Formula; Functional; Remark; Result
HfSi2 on Si(001), with segregated B; r2SCAN with HSE06 band edges; this method failed its lab check; "Schottky barrier height for electrons 0.43 eV; Schottky barrier height for holes 0.69 eV"
film of TaN(10-10) (P-6m2) on BaSiO3(001); r2SCAN+rVV10 with HSE06 band edges; this method failed a lab check: a barrier's change between two metals on one substrate; "Schottky barrier height for electrons 2.48 eV; Schottky barrier height for holes 3.98 eV"
ErSi contact to AlN(000-1); r2SCAN with HSE06 band edges; "this method failed its lab check; 4f levels left out"; "Schottky barrier height for electrons 2.45 eV; Schottky barrier height for holes 3.16 eV"
film of K(100) on Ta3N5(110); r2SCAN+rVV10 with HSE06 band edges; this method failed a lab check: a barrier's change between two metals on one substrate; "Schottky barrier height for electrons 0.20 eV; Schottky barrier height for holes 2.04 eV"
SrGe contact to 3C-SiC(100); r2SCAN with HSE06 band edges; this method failed its lab check; "Schottky barrier height for electrons 0.23 eV; Schottky barrier height for holes 2.00 eV"
In(101) on Ca-ended CaZrO3(010) (orthorhombic perovskite structure); r2SCAN+rVV10 with HSE06 band edges; -; Schottky barrier height for electrons 1.63 eV
TiB2 contact to CdZnTe2(001); r2SCAN with HSE06 band edges; "this method failed a lab check: a barrier's change between two contacts on one III–V crystal; this method failed a lab check: a barrier's change between two nitrides or other such compounds on Si or Ge"; "Schottky barrier height for electrons 0.89 eV; Schottky barrier height for holes 0.58 eV"
film of Pd2B(110) on AlGaAs2(100) [zincblende (110)]; r2SCAN+rVV10 with HSE06 band edges; this method failed a lab check: a barrier's change between two metals on one substrate; "Schottky barrier height for electrons 0.97 eV; Schottky barrier height for holes 0.78 eV"